Simulation summary

r²SCAN and HSE06 gives CuNb2O6 (copper niobium oxide) (space group P-1, No. 2) an ω_LO,max of 932 1/cm.
r²SCAN+rVV10 predicts that Te2SO7 (space group Pmn21) has a mean phonon frequency ⟨ω⟩ for Te atoms of 178 1/cm, a mean phonon frequency ⟨ω⟩ for S atoms of 665 1/cm and a mean phonon frequency ⟨ω⟩ for O atoms of 467 1/cm.